PBEsol on HSE06 geometries gives a defect pair of a Mg dopant on a Zr site and a Cl dopant on an O site in m-zirconium dioxide (q = 0, S = 1/2, 3-fold coordinated O site with a mean Zr–O distance of 2.09 Å, approximate C1 symmetry) (remark: this charge is never the stable one) a summed spin population Σρ(Cl) of 0.13 electrons, a summed spin population Σρ(Mg) of 0.00 electrons, a summed spin population Σρ(O) of 0.89 electrons and a summed spin population Σρ(Zr) of -0.02 electrons.